DFT results

## AgLaO$_2$ [R-3m, No. 166], fixed KLaO$_2$ cell
DFT-LDA results
electron effective mass m*: 0.36 m_0

## N$_4$Nb$_2$TaZr [Pmm2, No. 25], -2% isotropic strain within the (001) plane
r2SCAN meta-GGA results
longest Ta bond length in the first coordination shell: 2.215 Å
ε$_⊥$ (normal to the (001) plane): 1.304 %

## 1T'-TaTe$_2$ [C2/m, No. 12], -1% isotropic strain within the (001) plane
r2SCAN+D3(BJ) results
longest Ta bond length in the first coordination shell: 2.910 Å
ε$_⊥$ (normal to the (001) plane): 0.408 %

## B$_2$NP [R3m, No. 160], -2% isotropic strain within the (0001) plane
DFT (PBE) results
E(ε) − E(0): 11.86 meV/atom
mean in-plane normal stress in the tension-positive convention: -11.11 GPa

## RbLuSe2 [R-3m], +6.75% shear strain between [11-20] and [1-100]
revPBE+D3 results
lowest zone-center optical phonon frequency (negative if imaginary): 62.77 cm-1

## AlBN2 [P3m1], +1.5% biaxial strain in the (0001) plane
HSE06@PBE results
theoretical minimum direct energy gap: 6.293 eV

## Al$_3$Ga$_2$NP$_4$ [Cm, No. 8]
DFT (PBEsol) results
remark: doubtful
hole effective mass m$_h$* harmonically averaged over directions: 0.315 m_0

## ordered AlP$_{0.5}$As$_{0.5}$ [P-4m2, No. 115]
DFT-LDA results
electron effective mass m*: 0.29 m_0

## Sb$_2$Zn$_3$ [P4$_2$/nmc, No. 137]
r2SCAN meta-GGA results
theoretical VBM–CBM gap: 0.0 eV

## wurtzite GaN
GW (G0W0 from PBEsol) results
theoretical VBM–CBM gap: 3.1 eV
measured: band gap 3.39 eV (bulk)

## Al$_4$NbNi$_2$Ta [Cm, No. 8]
PET-OMat-S (machine-learned potential) results
G$_{VRH}$: 49.07 GPa
VRH-averaged elastic modulus E: 131.7 GPa

## Sr2CaO3 [P-3m1], +2.4% biaxial strain in the (0001) plane, other dimensions held
rigid-ion Morse (force field) results
lowest zone-center optical phonon frequency (negative if imaginary): 100.9 cm-1